First-principles data

GGA-PBE predicts that Hf2Nb2MoC5 (#166) (lattice fixed to that of Ta2Nb2MoC5) has a density of states within about 0.2 eV of the Fermi level of 0.306 states/eV per atom.
GGA-PBEsol gives MoP (P-6m2) (-2.4% biaxial strain in the (0001) plane) a strain normal to the (0001) plane of 1.641 %.